orthorhombic Sr<sub>2</sub>Au<sub>6</sub>GaSn [Pmmn, no. 59] / r²SCAN / size of the Ga NMR quadrupolar coupling C<sub>Q</sub> 12.8 MHz / highest Ga NQR frequency 7.26 MHz / V<sub>zz</sub>(Sn) 8.44 ×10²¹ V/m² / asymmetry parameter η of the Sn EFG tensor 0.95